First-principles data

crystal, symmetry, case, functional, remark, result
Ni3InIO8, P-1, -, r2SCAN+U, -, shear modulus 40 GPa; Young's modulus 103 GPa
Sr2OTe, "I-42d, No. 122", -, DFT-r2SCAN, -, net magnetic moment 0.00 μB/atom
Fe4VSe5, P4/n, -, r2SCAN+rVV10, -, formation energy -0.45 eV/atom
Fe3IrPd2, Cmmm, -, DFT-r2SCAN, -, formation energy -0.10 eV/atom
SrMnGeO5, "Pbam, No. 55", -, r2SCAN+U, -, formation energy -2.31 eV/atom
Mg5CrAs4, "P-3m1, No. 164", -, r2SCAN+rVV10, -, density 3.81 g/cm³; energy above competing phases 66 meV/atom; cohesive energy 3.15 eV/atom; states at Fermi level 0.09 per eV per atom
Al3CO2, "P21/c, No. 14", -, r2SCAN+rVV10, -, net magnetic moment 0.00 μB/atom
La3Mn2N6, "I4/mmm, No. 139", -, DFT-r2SCAN, -, formation energy -1.12 eV/atom
IrTaO5, "P2/m, No. 10", -, r2SCAN+rVV10, the magnetic order is undecided, net magnetic moment 0.04 μB/atom
CuAuCrO5, "Pnma, No. 62", -, r2SCAN+U, -, density 5.88 g/cm³; energy above competing phases 30 meV/atom
HfMn2B4, "Immm, No. 71", (112) surface plane, DFT-r2SCAN, -, surface energy 2.47 J/m2
Sn3As8, "I213, No. 199", -, DFT-r2SCAN, -, net magnetic moment 0.00 μB/atom